Q: What does DFT (r2SCAN) give for Co1 Nb1 (Pnma)?
A: The permittivity at 633 nm (ε1) is 4.8 and the permittivity at 633 nm (ε2) is 38.

Q: What does DFT (r2SCAN) give for Ti2GaSi3 (Amm2)?
A: The permittivity at 633 nm (ε1) is 10 and the permittivity at 633 nm (ε2) is 22.

Task: estimate the DFT (r2SCAN) result for Fe1 Pd1 Sc2 (P4/mmm).
Answer: permittivity at 633 nm (ε1) -5.0 and permittivity at 633 nm (ε2) 13

Q: What does r2SCAN+rVV10 give for Ca6 Ir1 Te2 (P6̄2m)?
A: The permittivity at 633 nm (ε1) is 1.3 and the permittivity at 633 nm (ε2) is 9.0.